First-principles data

Within ωB97X-D3(BJ), gaseous CF3CHF⁺ (singlet, cation of: 1,2,2,2-tetrafluoroethyl radical) is found to have a minimum Hirshfeld charge on a single F atom of 0.00 e, a maximum Hirshfeld atomic charge q_max(F) of 0.17 e, a q_Hirshfeld(CH group) of 0.56 e and a q_Hirshfeld of the C atom not bonded to H of 0.27 e. gaseous c-C5F10⁺ (doublet, cation of: decafluorocyclopentane) was studied in ωB97X-D3(BJ), where its minimum Hirshfeld charge on a single F atom equals -0.05 e, its maximum Hirshfeld atomic charge q_max(F) equals 0.05 e, its minimum Hirshfeld charge on a single C atom equals 0.14 e, its maximum Hirshfeld atomic charge q_max(C) equals 0.25 e, its lowest Hirshfeld spin population on a single F atom equals 0.00 and its maximum Hirshfeld spin population ρ_s(F) equals 0.09. Within ωB97X-D3(BJ), gaseous i-C3F7CN (name: heptafluoroisobutyronitrile) is found to have a minimum Hirshfeld charge on a single F atom of -0.06 e, a maximum Hirshfeld atomic charge q_max(F) of -0.04 e, a minimum Hirshfeld charge on a single C atom of 0.03 e, a maximum Hirshfeld atomic charge q_max(C) of 0.22 e and a net atomic charge of nitrogen in the Hirshfeld scheme of -0.16 e.